Computed values

TaMo2Se3S3 (space group Cm) by OFR2 (remark: doubtful: it includes the strain energy of another functional's geometry) → ΔH_mix relative to TaMo2Se6 (Cm) and TaMo2S6 (Cm) 1.859 meV atom⁻¹